r2SCAN run on Y12Ru6Bi (Im-3) finished: Y-4d N(E_F) per eV per Y atom = 0.74, Ru-4d N(E_F) per eV per Ru atom = 0.57, Bi-6s N(E_F) per eV per Bi atom = 0.015, Bi-6p N(E_F) per eV per Bi atom = 0.18
r2SCAN run on Ti4Mn2Zn3C3 (C2/c) finished: Ti-3d N(E_F) per eV per Ti atom = 0.60, Mn-3d N(E_F) per eV per Mn atom = 0.48, Zn-3d N(E_F) per eV per Zn atom = 0.010, C-2p N(E_F) per eV per C atom = 0.078
r2SCAN run on SrCa3Au4 (P4/mmm) finished: Sr-4d N(E_F) per eV per Sr atom = 0.90, Ca-3d N(E_F) per eV per Ca atom = 0.65, Au-5d N(E_F) per eV per Au atom = 0.050
r2SCAN run on Y3Rh2Ir (P4/mmm) finished: Y-4d N(E_F) per eV per Y atom = 0.23, Rh-4d N(E_F) per eV per Rh atom = 0.34, Ir-5d N(E_F) per eV per Ir atom = 0.40